gas-phase dissociation Zn(OSiMe3)2 → Zn(OSiMe3) + OSiMe3 | r2SCAN-D4//ωB97X-D3(BJ) (remark: not checked against measurements) | D_0: 4.25 eV